Calculated properties

Calculations on Nb substituting for Se in glaserite-type K3NaSe2O8 (P-3m1) (1 in 6) with r2SCAN+D3(BJ)-ATM yield a total magnetization of the cell of 1 Bohr magnetons and a maximum spin magnetic moment on a single atom of 0.474 Bohr magnetons.
With GGA-PBE, we obtain for Ru3Ga(0001) (P63/mmc, hexagonal) (8.7 Å film) a mean nearest-neighbor separation of 2.623 Å, a separation of the film's two opposite outermost atomic planes of 6.968 Å and a shortest interatomic distance d_min of 2.592 Å.
With LDA, we obtain for a neutral vacant oxygen site (3-fold site) in Zr3GeO8 (I-42m, tetragonal) (24-atom cell, from the pure elements) (remark: doubtful: it includes the strain energy of another functional's geometry) a ΔEf of 6.76 eV.
Calculations on a neutral vacant gallium site (next to 2 As and 2 P) in ordered Ga0.6Al0.4P0.8As0.2 (Imm2, orthorhombic) (30-atom cell) with GGA-PBE yield a mean outward NN displacement Δr around the defect of -0.204 Å and a maximum host-atom displacement of 0.263 Å.
With r²SCAN, we obtain for Li2TaNbO6 (R3) a ΔHf of -2.92 eV/atom.
As measured, Co (fcc, Fm-3m) has a work function of 5 eV. Calculations on Co(001) (Fm-3m, cubic) (12.1 Å film) with vdW-DF-cx yield an E_vac − EF of 4.47 eV.
With RPBE+D3, we obtain for a sheet of Sn3SSe5 (R3, rhombohedral) (2 layers) (remark: doubtful) a CBM depth below vacuum of 5.40 eV.
Calculations on Fe2CoNi (Pmmm, orthorhombic) with EAM (force field) yield a wavenumber of the lowest-lying optical phonon at the Brillouin zone centre (negative if imaginary) of 84.21 cm^-1.